Computed values

[DFT-r2SCAN] orthorhombic CeBS3 (Pna21, #33), at 600 K: cubic-to-harmonic force ratio in percent at classical thermal displacements = 23, four-phonon percentage of the total scattering rate of heat-carrying phonons = 15, wave-like tunneling share of κ_L in percent = 31
[r²SCAN+U] monoclinic Ca2FeSbO6 (P21/c, #14), at 600 K: cubic-to-harmonic force ratio in percent at classical thermal displacements = 20, four-phonon percentage of the total scattering rate of heat-carrying phonons = 14, wave-like tunneling share of κ_L in percent = 25
[DFT-r2SCAN] monoclinic sodium copper zirconium sulfide (Na2Cu2ZrS4) (C2/m, #12), at 300 K: cubic-to-harmonic force ratio in percent at classical thermal displacements = 23, four-phonon percentage of the total scattering rate of heat-carrying phonons = 18, wave-like tunneling share of κ_L in percent = 14
[r²SCAN+rVV10] triclinic Sc2Te5O13 (P-1, #2), at 600 K: cubic-to-harmonic force ratio in percent at classical thermal displacements = 21, four-phonon percentage of the total scattering rate of heat-carrying phonons = 14, wave-like tunneling share of κ_L in percent = 44
[DFT-r2SCAN] In2IrO6 (Pnnm), at 600 K: cubic-to-harmonic force ratio in percent at classical thermal displacements = 22, four-phonon percentage of the total scattering rate of heat-carrying phonons = 11, wave-like tunneling share of κ_L in percent = 12
[r²SCAN+U] orthorhombic nickel palladium oxide (Ni2PdO4) (Cmmm, #65), at 300 K: cubic-to-harmonic force ratio in percent at classical thermal displacements = 14, four-phonon percentage of the total scattering rate of heat-carrying phonons = 5, wave-like tunneling share of κ_L in percent = 1
[DFT-r2SCAN] orthorhombic lead magnesium tungsten oxide (Pb2MgWO6) (Pnma, #62), at 300 K: cubic-to-harmonic force ratio in percent at classical thermal displacements = 15, four-phonon percentage of the total scattering rate of heat-carrying phonons = 13, wave-like tunneling share of κ_L in percent = 42
[r²SCAN+rVV10] rhombohedral thallium scandium telluride (TlScTe2) (R-3m, #166), at 300 K: cubic-to-harmonic force ratio in percent at classical thermal displacements = 23, four-phonon percentage of the total scattering rate of heat-carrying phonons = 16, wave-like tunneling share of κ_L in percent = 6
[DFT-r2SCAN] monoclinic gadolinium titanium oxide (Gd2Ti4O11) (C2/c, #15), at 300 K: cubic-to-harmonic force ratio in percent at classical thermal displacements = 14, four-phonon percentage of the total scattering rate of heat-carrying phonons = 10, wave-like tunneling share of κ_L in percent = 22
[DFT-r2SCAN] orthorhombic strontium thulium oxide (SrTm2O4) (Pnma, #62), at 600 K: cubic-to-harmonic force ratio in percent at classical thermal displacements = 21, four-phonon percentage of the total scattering rate of heat-carrying phonons = 11, wave-like tunneling share of κ_L in percent = 18
[DFT-r2SCAN] MgScO(BO3) (Pnma), at 300 K: cubic-to-harmonic force ratio in percent at classical thermal displacements = 13, four-phonon percentage of the total scattering rate of heat-carrying phonons = 11, wave-like tunneling share of κ_L in percent = 10
[DFT-r2SCAN] monoclinic zinc palladium scandium oxide (ZnPdScO4) (C2/c, #15), at 300 K: cubic-to-harmonic force ratio in percent at classical thermal displacements = 18, four-phonon percentage of the total scattering rate of heat-carrying phonons = 5, wave-like tunneling share of κ_L in percent = 2
[DFT-r2SCAN] olivine LiInGeO4, at 300 K: cubic-to-harmonic force ratio in percent at classical thermal displacements = 16, four-phonon percentage of the total scattering rate of heat-carrying phonons = 14, wave-like tunneling share of κ_L in percent = 14
[DFT-r2SCAN] NdNbO4 (C2/c), at 600 K: cubic-to-harmonic force ratio in percent at classical thermal displacements = 20, four-phonon percentage of the total scattering rate of heat-carrying phonons = 23, wave-like tunneling share of κ_L in percent = 29
[r²SCAN+rVV10] tetragonal ordered CuIn0.5Al0.5Te2 (I-42m, #121), at 600 K: cubic-to-harmonic force ratio in percent at classical thermal displacements = 30, four-phonon percentage of the total scattering rate of heat-carrying phonons = 29, wave-like tunneling share of κ_L in percent = 3
[DFT-r2SCAN] InGaIrO6 (P-31c), at 300 K: cubic-to-harmonic force ratio in percent at classical thermal displacements = 14, four-phonon percentage of the total scattering rate of heat-carrying phonons = 4, wave-like tunneling share of κ_L in percent = 3
[DFT-r2SCAN] TmPO4 (I41/amd), at 300 K: cubic-to-harmonic force ratio in percent at classical thermal displacements = 12, four-phonon percentage of the total scattering rate of heat-carrying phonons = 5, wave-like tunneling share of κ_L in percent = 2
[DFT-r2SCAN] orthorhombic Mg2GaSbN4 (Pmn21, #31), at 600 K: cubic-to-harmonic force ratio in percent at classical thermal displacements = 21, four-phonon percentage of the total scattering rate of heat-carrying phonons = 6, wave-like tunneling share of κ_L in percent = 1
[DFT-r2SCAN] trigonal silver scandium zirconium sulfide (Ag2Sc2ZrS6) (P-31m, #162), at 300 K: cubic-to-harmonic force ratio in percent at classical thermal displacements = 20, four-phonon percentage of the total scattering rate of heat-carrying phonons = 25, wave-like tunneling share of κ_L in percent = 31
[DFT-r2SCAN] NaInSi2O6 pyroxene, at 300 K: cubic-to-harmonic force ratio in percent at classical thermal displacements = 14, four-phonon percentage of the total scattering rate of heat-carrying phonons = 14, wave-like tunneling share of κ_L in percent = 11
[DFT-r2SCAN] orthorhombic CaAl2Se2S2 (Cccm, #66), at 600 K: cubic-to-harmonic force ratio in percent at classical thermal displacements = 23, four-phonon percentage of the total scattering rate of heat-carrying phonons = 22, wave-like tunneling share of κ_L in percent = 24
[DFT-r2SCAN] ZnRh2O4 (Fd-3m), at 600 K: cubic-to-harmonic force ratio in percent at classical thermal displacements = 20, four-phonon percentage of the total scattering rate of heat-carrying phonons = 12, wave-like tunneling share of κ_L in percent = 2
[DFT-r2SCAN] tetragonal Sr4MgFe2O6S2 (P-4m2, #115), at 300 K: cubic-to-harmonic force ratio in percent at classical thermal displacements = 16, four-phonon percentage of the total scattering rate of heat-carrying phonons = 7, wave-like tunneling share of κ_L in percent = 8
[DFT-r2SCAN] SrAl2Sb2O7 (R32), at 600 K: cubic-to-harmonic force ratio in percent at classical thermal displacements = 23, four-phonon percentage of the total scattering rate of heat-carrying phonons = 18, wave-like tunneling share of κ_L in percent = 16
[DFT-r2SCAN] orthorhombic Cu2NiSiS4 (Fmm2, #42), at 600 K: cubic-to-harmonic force ratio in percent at classical thermal displacements = 29, four-phonon percentage of the total scattering rate of heat-carrying phonons = 20, wave-like tunneling share of κ_L in percent = 6
[r²SCAN+rVV10] Sr5Si2P6 (Pbam), at 300 K: cubic-to-harmonic force ratio in percent at classical thermal displacements = 19, four-phonon percentage of the total scattering rate of heat-carrying phonons = 5, wave-like tunneling share of κ_L in percent = 5
[DFT-r2SCAN] kagome FeSn, at 300 K: cubic-to-harmonic force ratio in percent at classical thermal displacements = 16, four-phonon percentage of the total scattering rate of heat-carrying phonons = 8, wave-like tunneling share of κ_L in percent = 2
[DFT-r2SCAN] rhombohedral potassium strontium niobium chloride (K2SrNb6Cl18) (R-3, #148), at 300 K: cubic-to-harmonic force ratio in percent at classical thermal displacements = 16, four-phonon percentage of the total scattering rate of heat-carrying phonons = 15, wave-like tunneling share of κ_L in percent = 21
[r²SCAN+rVV10] trigonal calcium magnesium bismuth arsenide (CaMg2BiAs) (P3m1, #156), at 600 K: cubic-to-harmonic force ratio in percent at classical thermal displacements = 28, four-phonon percentage of the total scattering rate of heat-carrying phonons = 12, wave-like tunneling share of κ_L in percent = 6
[DFT-r2SCAN] cubic nickel gallium chromium sulfide (NiGaCr4S8) (F-43m, #216), at 600 K: cubic-to-harmonic force ratio in percent at classical thermal displacements = 24, four-phonon percentage of the total scattering rate of heat-carrying phonons = 13, wave-like tunneling share of κ_L in percent = 4
[DFT-r2SCAN] monoclinic AgTeO4 (P21/c, #14), at 600 K: cubic-to-harmonic force ratio in percent at classical thermal displacements = 21, four-phonon percentage of the total scattering rate of heat-carrying phonons = 7, wave-like tunneling share of κ_L in percent = 6
[r²SCAN+rVV10] hexagonal CdTe, at 300 K: cubic-to-harmonic force ratio in percent at classical thermal displacements = 25, four-phonon percentage of the total scattering rate of heat-carrying phonons = 36, wave-like tunneling share of κ_L in percent = 1